Formula & System & Functional & Remark & 0 K thermochemical limit for the reaction [eV] \\
\hline
gas-phase dissociative electron attachment e⁻ + tBuNHNH2 → (CH3)2CNHNH2⁻ (as loosely held pieces) + CH3 & parent molecule: tert-butylhydrazine & B2GP-PLYP-D3(BJ)//ωB97X-D3(BJ) & not checked against measurements & 1.81 \\
the gas-phase dissociative electron attachment e⁻ + HOI → IO + H⁻ & - & CCSD(T)//ωB97X-D3(BJ) & not checked against measurements & 3.41 \\
dissociative electron attachment to gas-phase CoF(CO)$_3$ yielding F⁻ and Co(CO)$_3$ & - & B2GP-PLYP-D3(BJ)//ωB97X-D3(BJ) & not checked against measurements; a ground state's spin is unsure; spin-contaminated & 0.87 \\
dissociative electron ionisation of isolated C$_2$F$_3$Br (products: CFBr, CF$_2$⁺, 2 e⁻) & parent molecule: bromotrifluoroethylene & ωB97M-V//ωB97X-D3(BJ) & - & 14.90 \\
gas-phase dissociative ionization e⁻ + Ir(C5Me5)(C2H4) → Ir(C2H4)⁺ + C5Me5 + 2 e⁻ & - & B2GP-PLYP-D3(BJ)//ωB97X-D3(BJ) & not checked against measurements & 12.05 \\
the gas-phase dissociative ionization e⁻ + TeO2Cl2 → TeO2Cl⁺ (rearranged) + Cl + 2 e⁻ & - & PBE0-D3(BJ)//ωB97X-D3(BJ) & not checked against measurements & 11.78 \\
dissociative electron attachment to gas-phase (CH$_2$SiH$_3$)$_2$ yielding H⁻ and SiH$_3$CH$_2$CH$_2$SiH$_2$ & parent molecule: 1,4-disilabutane & CCSD(T)//ωB97X-D3(BJ) & not checked against measurements & 3.20 \\
CFBr$_2$⁺ formation from gas-phase CFClBr$_2$ (e⁻ + CFClBr$_2$ → CFBr$_2$⁺ + Cl + 2e⁻) & - & PBE0-D3(BJ)//ωB97X-D3(BJ) & - & 11.12 \\
CI$_2$⁺ formation from gas-phase CBrI$_2$ (e⁻ + CBrI$_2$ → CI$_2$⁺ + Br + 2e⁻) & - & r2SCAN-D4//ωB97X-D3(BJ) & not checked against measurements & 10.54 \\
gas-phase ion-pair formation e⁻ + GeH2(iPr) → GeH2⁻ + iPr⁺ + e⁻ & - & B2GP-PLYP-D3(BJ)//ωB97X-D3(BJ) & not checked against measurements & 8.22 \\
the gas-phase dissociative ionization e⁻ + Rh(NH3) → Rh + NH3⁺ + 2 e⁻ & - & CCSD(T)//ωB97X-D3(BJ) & not checked against measurements; spin-contaminated; a ground state's spin is unsure; an atom's spin-orbit lowering may be too small & 10.97 \\
gas-phase dissociative ionization e⁻ + SiH2Et2 → SiHEt2⁺ + H + 2 e⁻ & - & ωB97M-V//ωB97X-D3(BJ) & not checked against measurements & 10.35 \\
gas-phase ion-pair dissociation e⁻ + SeCl$_3$ → SeCl$_2$⁺ + Cl⁻ + e⁻ & - & r2SCAN-D4//ωB97X-D3(BJ) & not checked against measurements & 6.95 \\
gas-phase dissociative ionization e⁻ + ZnEt(SMe) → ZnEt⁺ + SMe + 2 e⁻ & - & PBE0-D3(BJ)//ωB97X-D3(BJ) & not checked against measurements & 10.23 \\
gas-phase dissociative ionization e⁻ + TiMe → Ti + CH3⁺ + 2 e⁻ & - & PBE0-D3(BJ)//ωB97X-D3(BJ) & not checked against measurements; a ground state's spin is unsure & 12.48 \\
the gas-phase dissociative electron attachment e⁻ + RuH(PF3)3 → Ru(PF3)3 + H⁻ & - & PBE0-D3(BJ)//ωB97X-D3(BJ) & not checked against measurements; a ground state's spin is unsure & 2.18 \\
gas-phase dissociative ionization e⁻ + YCl3(NCMe) → YCl2(NCMe) + Cl⁺ + 2 e⁻ & NCMe: acetonitrile & ωB97M-V//ωB97X-D3(BJ) & not checked against measurements & 18.21 \\
gas-phase dissociative ionization e⁻ + Ir(acac)(chd) → Ir(chd) + acac⁺ (rearranged) + 2 e⁻ & acac: acetylacetonato, chd: 1,3-cyclohexadiene & B2GP-PLYP-D3(BJ)//ωB97X-D3(BJ) & not checked against measurements & 13.72 \\
gas-phase dissociative ionization e⁻ + OEt → HCHO⁺ + CH3 + 2 e⁻ & parent molecule: ethoxyl radical & CCSD(T)//ωB97X-D3(BJ) & not checked against measurements; a structure keeps a stray imaginary mode & 11.31 \\
gas-phase dissociative ionization e⁻ + MoMeCl3 → MoMeCl2 + Cl⁺ + 2 e⁻ & - & B2GP-PLYP-D3(BJ)//ωB97X-D3(BJ) & not checked against measurements & 16.72 \\
the gas-phase dissociative electron attachment e⁻ + P(NH2) → P⁻ + NH2 & - & ωB97M-V//ωB97X-D3(BJ) & not checked against measurements; a ground state's spin is unsure & 2.44 \\
gas-phase dissociative ionization e⁻ + Si(OEt)2 → Si(OEt)⁺ + OEt + 2 e⁻ & - & PBE0-D3(BJ)//ωB97X-D3(BJ) & not checked against measurements; a structure keeps a stray imaginary mode & 10.72 \\
the gas-phase dissociative electron attachment e⁻ + FCN → CN⁻ + F & parent molecule: cyanogen fluoride & CCSD(T)//ωB97X-D3(BJ) & not checked against measurements & 1.33 \\
gas-phase dissociative ionization e⁻ + Pd(allyl)F → PdF + allyl⁺ + 2 e⁻ & - & r2SCAN-D4//ωB97X-D3(BJ) & not checked against measurements & 11.31 \\
gas-phase ion-pair formation e⁻ + GaH3(NCMe) → GaH2(NCMe)⁺ + H⁻ + e⁻ & NCMe: acetonitrile & B2GP-PLYP-D3(BJ)//ωB97X-D3(BJ) & not checked against measurements & 8.19 \\
gas-phase negative ion formation via e⁻ + AsOCl → AsO⁻ + Cl & - & B2GP-PLYP-D3(BJ)//ωB97X-D3(BJ) & not checked against measurements & 2.13 \\
gas-phase dissociative ionization e⁻ + CoCp(CNMe) → CoCp + CNMe⁺ + 2 e⁻ & CNMe: methyl isocyanide & PBE0-D3(BJ)//ωB97X-D3(BJ) & not checked against measurements & 13.31 \\
gas-phase dissociative ionization e⁻ + W(CO)5(NCMe) → W(CO)4(NCMe) + CO⁺ + 2 e⁻ & NCMe: acetonitrile & ωB97M-V//ωB97X-D3(BJ) & not checked against measurements & 15.95 \\
gas-phase dissociative electron attachment e⁻ + Ni(CO)3(py) → Ni(CO)2(py)⁻ + CO & py: pyridine & ωB97M-V//ωB97X-D3(BJ) & not checked against measurements & 0.40 \\
the gas-phase dissociative electron attachment e⁻ + N2H2 → N2H⁻ (as loosely held pieces) + H & parent molecule: diazene & ωB97M-V//ωB97X-D3(BJ) & not checked against measurements & 1.53 \\
gas-phase ion-pair formation e⁻ + GeMe(NH2)3 → Ge(NH2)3⁺ + CH3⁻ + e⁻ & - & B2GP-PLYP-D3(BJ)//ωB97X-D3(BJ) & not checked against measurements & 9.35 \\
gas-phase dissociative ionization e⁻ + Hdmpd → CH3CCHC(CH2)CH3⁺ (rearranged) + CH3 + 2 e⁻ & parent molecule: 2,4-dimethyl-1,3-pentadiene & PBE0-D3(BJ)//ωB97X-D3(BJ) & - & 9.80 \\